With HSE06-D3(BJ)//r2SCAN+rVV10, we obtain for the reaction Bi (adatom) + Sb (top layer) → Bi (top layer) + Sb (adatom) (an adatom's exchange into the top layer) on bare GaSb(110) (surface cell area 1.58 nm²) (remark: not checked against measurements) an energy of the products relative to the reactants of 0.26 eV.
With detailed balance with unit sticking on optB88-vdW//rev-vdW-DF2, we obtain for adsorbed SiBr(CH3)3 on W(110) (remark: the same calculation in rev-vdW-DF2 missed its lab check on binding energies) a common logarithm of the desorption rate coefficient k_des in s⁻¹ at 200 °C of 7.6, a common logarithm of the desorption rate coefficient k_des in s⁻¹ at 300 °C of 9.0 and a common logarithm of the desorption rate coefficient k_des in s⁻¹ at 400 °C of 10.0.
Calculations on the gas-phase reaction In(NH2)3 → In(NH2)2 + NH2 with a collision-limit estimate on ωB97M-V//PBE0-D3(BJ) (remark: not checked against measurements) yield an upper-limit estimate of log10(k_∞ / s⁻¹) at T = 200 °C of -14.8, an upper-limit estimate of log10(k_∞ / s⁻¹) at T = 300 °C of -9.0 and an upper-limit estimate of log10(k_∞ / s⁻¹) at T = 400 °C of -4.9.
Calculations on the O atom (of those within 4 Å) whose 1s level changes most at an O vacancy (charge 0) in amorphous ternary oxide containing indium and zinc in a mole ratio of 1 to 3 with r2SCAN ΔSCF (remark: not checked against measurements; a learned potential made the glass; most sites may ionize in a larger cell; some sites aren't minima in HSE06; some sites include a lasting rearrangement of the glass) yield a site-averaged O 1s CLS (16 sites, site BE minus mean O BE in the defect-free film) of -0.12 eV, an O 1s core-level binding energy shift relative to the O average in the defect-free film (minimum over 16 sites) of -0.82 eV, a maximum ΔE_B(O 1s) over 16 sites, referenced to the mean for O in the defect-free film of 0.50 eV, a 1-standard-deviation spread of the O 1s XPS chemical shift over 16 sites of 0.32 eV, a mean core-level binding-energy shift ΔE_B of O 1s (3 sites bonded to 3 In and 1 Zn, zero at the O average of the defect-free film) of -0.36 eV and a mean core-level binding-energy shift ΔE_B of O 1s (8 sites bonded to 1 In and 3 Zn, zero at the O average of the defect-free film) of -0.03 eV.
With LAK + Boltzmann transport with a constant mean free path, we obtain for AgBi6S9 [C2/m] (r2SCAN structure, axes b < a < c) (remark: the same calculation in r2SCAN missed its lab check; without dispersion, so weakly bound layers or chains may lie too far apart; so anisotropic that a polycrystal's value can lie far from the mean; numerically unsure, as it hardly conducts in one direction) a 295 K Hall concentration (unsigned, from the mean Hall coefficient) of 0.117 ×10²² cm⁻³.
With r2SCAN+rVV10, we obtain for the band of the antisymmetric C-H stretch of CH3 bonded to Si (6 modes per cell) at the reacting site after the step N-H* + SiMe3(NMe2) → N-SiMe3* + HNMe2 on fully passivated Si(100)-2×1 with one NH2 on each dimer atom along one side of the row and one H on each along the other (1.2 nm² supercell) (remark: the product may have lower forms) an intensity-weighted ⟨ν̃_harm⟩ of 3093 cm⁻¹, an anharmonic wavenumber ν̃_anh (Morse approximation) of 2966 cm⁻¹ and an ω_harm (D in place of H) of 2287 cm⁻¹.
Calculations on Pt in place of one Ir atom 4.4 Å below the Ir(111) surface with RPBE on rescaled rev-vdW-DF2 geometries (remark: the same calculation in rev-vdW-DF2 missed its lab check on pure metals) yield a substitutional energy of Pt at the Ir site (μ_Pt and μ_Ir from the pure solids) of 0.22 eV.
With ωB97M-V//ωB97X-D3(BJ), we obtain for the gas-phase dissociative electron attachment e⁻ + HfHCl3 → HfCl3 + H⁻ (remark: not checked against measurements) a thermodynamic threshold energy at 0 K of 2.52 eV.
With HSE06+rVV10 on r2SCAN+rVV10 geometries, we obtain for single Pt atom on freestanding 1H-WSe2 monolayer with two adjacent Se vacancies in the top Se layer (relaxed adsorption geometry, approach from above, periodic sheet of 79 atoms) a HOMO energy relative to the vacuum level on the atom's side of -5.48 eV and a LUMO energy relative to the vacuum level on the atom's side of -3.96 eV.
Calculations on an O atom (bonded to 1 In and 3 Zn at 1.89 to 2.23 Å) in amorphous In-Ga-Zn oxide (In:Ga:Zn = 2:1:3) (defect-free, quenched sample 1) with r2SCAN with semicore states (remark: such values missed their lab check; a learned potential made the glass) yield a ¹⁷O quadrupole coupling C_Q (eQV_zz/h) of -2.69 MHz.
With TASK on r2SCAN geometries, we obtain for ZnO (space group P63mc) with 1.39% Mg occupancy of the Zn sites (5.9×10²⁰ Mg atoms per cm³) (without spin-orbit coupling, periodic arrangement of neutral dopant atoms, undoped bulk r2SCAN cell dimensions) (remark: not checked against measurements) a free carriers per dopant in the host bands of 0.00.
Calculations on CH2CNCH2 adsorbed on Cu(111) with rev-vdW-DF2 yield a net Bader charge of the adsorbate of -0.41 e, a ΔWF on adsorption, 0.9 nm² per adsorbate of -0.91 eV and an ω_max of the adsorbate (harmonic) of 3113 cm⁻¹.
With r2SCAN+rVV10, we obtain for the reaction N-H* + MoCl5 → N-MoCl4* + HCl at a full inhibitor layer of benzotriazole (bound by benzotriazole + NH2* → C6H4N3* + NH3; 3.4 per nm²), less one molecule per cell, on amorphous Si3N4 with surface densities of 4.3 NH2 and 4.3 NH per nm² (1.16 nm² surface unit cell) (remark: not checked against measurements; its edge-sharing tetrahedra may be unusually reactive; one patch of a glass that a learned potential made; the slab has a lower form) an energy of the separated products relative to the separated reactants of -0.13 eV.
With HSE06, we obtain for an O atom (bonded to 3 Hf at 2.02 to 2.18 Å; 3.6 Å from the defect's centre; 3.0 Å into the amorphous HfO2 from the interface) at an O vacancy (charge 0; 0.9 Å into the amorphous HfO2 from the interface) in a stack of HfO2/Si(001) interface (remark: one small model of the interface) an IAO-derived net atomic charge q(O) in the ground state of -0.76 e.
Calculations on Heusler AlScNi2 with TASK (remark: not checked against measurements) yield a Fermi surface area (both spin channels included) of 34.0 Å⁻², a ⟨v_F⟩ of 5.78 ×10⁵ m/s and a DOS at E_F of 0.499 states/(eV atom).
With r2SCAN+rVV10, we obtain for the reaction O-H* + AlMe2(OiPr) → O-AlMe2* + iPrOH (AlMe2(OiPr) = isopropoxodimethylaluminium) on amorphous SiO2 with 4.1 OH per nm² (1.45 nm² cell) (remark: one patch of a glass that a learned potential made; the slab has a lower form) a newly formed Al-O bond length in the product of 1.75 Å.
Calculations on the reaction AlCpCl* → Al(Cp)* + Cl* on Al/Ir-terminated IrAl(110) with optB88-vdW//rev-vdW-DF2 (remark: the same calculation in rev-vdW-DF2 missed its lab check) yield an activation barrier relative to the adsorbed reactant of 0.95 eV.
With LDA, we obtain for the 8-formula-unit anatase TiO2 supercell with 1 Zr substituted for Ti ((001) film at -2% biaxial strain, space group P2, the ideal anatase cell's axes a ≤ b) (remark: not checked against measurements; its symmetry isn't settled; includes local shifts around the defects) an average polar shift of Ti in the a direction of 0.009 Å, a polar displacement parallel to b averaged over titanium sites of 0.009 Å, a mean polar off-centring of titanium along the c axis of 0.000 Å and an ionic polarization calculated from formal charges of 0.5 μC/cm².
With LAK on r2SCAN geometries, we obtain for an H atom (neighbours In at 1.85 Å (which has 4 O), In at 2.09 Å (5 O); nearest O at 2.94 and 2.97 Å) at an O vacancy holding two H (charge 0; as two H on metals; the missing O was bonded to 4 In; nearest metals In at 1.9 Å, In at 2.4 Å, In at 2.6 Å, In at 3.5 Å and In at 3.6 Å) in a-InGaZnO (In:Ga:Zn = 2:1:1) (remark: such values missed their lab check, which had only other elements; a learned potential made the glass; includes a lasting rearrangement of the glass) a quadrupolar coupling C_Q(²H) of 0.054 MHz and an EFG tensor asymmetry of 0.14.
Calculations on the reaction O-H* + MoCl5 → O-MoCl4* + HCl at a full inhibitor layer of 3-hexyne (bound by hexyne + H* → C6H11*; 2.7 per nm²), less one molecule per cell, on amorphous TiO2 with 4.1 OH/nm² (1.46 nm² supercell, gas pressure 10 Pa) with transition-state theory on optB88-vdW//r2SCAN+rVV10 (remark: not checked against measurements; an unconfirmed saddle; its electronic state is in doubt; one patch of a glass that a learned potential made; the separated products may be too high; with estimated vibrations) yield a log10 of the site-normalised net rate (s⁻¹) at 250 °C, parallel reactions not considered of 3.3, a log10 of the site-normalised net rate (s⁻¹) at 400 °C, parallel reactions not considered of 2.9 and a log10 of the site-normalised net rate (s⁻¹) at 550 °C, parallel reactions not considered of 2.4.
Calculations on the reaction NHN* → N2* + H* on Rh(211) with rev-vdW-DF2 (remark: this method missed its lab check; the barrier may be far too high, as the path may not begin at the reactant's lowest pose) yield an activation barrier relative to the adsorbed reactant of 0.88 eV.
Calculations on a free-standing 1.79 nm thick (100) film of NiSi [Pnma] (28 atomic layers, both faces Si-terminated and cut 0.87 Å above the next Ni layer) with RPBE on rescaled r2SCAN geometries (remark: not checked against measurements) yield a formation energy per atom relative to the parent bulk crystal at 0 K of 0.162 eV/atom and an excess energy per unit nominal surface area at 0 K of 1.89 J/m2.
Calculations on Br2 adsorbed on bare Ge(100), with buckled dimers (p(2×2)) (coverage 0.78 per nm², reacted: split into 2 × Br (on Ge), 1 Br-Br bond opened) with r2SCAN+rVV10 (remark: this method missed its lab check; other products may be lower) yield a ΔE_ads, reactive, from the gas phase (exothermic < 0) of -4.05 eV.
Calculations on NH3-induced splitting of In(OH)2(H2O)-OIn(OH)2(H2O) (In2O3 model cluster) at its In–O bond under aqueous conditions (3 extra explicit H2O, [etchant] = 1 M, incoming ligand coordinates to the metal first) with ωB97M-V/C-PCM//B3LYP-D4 (remark: this method missed its lab check; the change with temperature is unreliable; the metal has fewer neighbors than in many solids, so may react far more easily than its film; the metal may hold too few waters; ωB97M-V's barriers on metals are below measured ones; forms with a further bridge, which can be much lower, were left out) yield a log10 k (Eyring, per bond, k in s⁻¹, 80 °C, 1 M etchant) of 5.6.